DFT results

- Ca3PI3 (space group I4132), (110) surface, ending in half a plane of Ca2I4 over PI3, from the bulk band edges: r²SCAN+rVV10 electron affinity χ 3.0 eV
- Cs2Cr(SO4)2·6H2O (space group P21/c), (10-2) surface, ending in H over O, half a plane of H, half a plane of H, H and O, from the bulk band edges: r²SCAN+U electron affinity χ 1.2 eV